Simulation summary

PET-OMat-S (machine-learned potential) gives ScRuGe in P-62m, no. 189 a formation energy per atom of -0.76 eV per atom.